Calculated properties

Formula & Case & Theory & Shortest non-bonded adsorbate F to surface Ga distance [angstrom] & Largest change in C–F bond distance upon adsorption [angstrom] \\
\hline
CF4 on the bare GaAs(110) surface & not dissociated, surface concentration 0.74E14 cm-2 & r²SCAN+rVV10 & 2.83 & 0.014 \\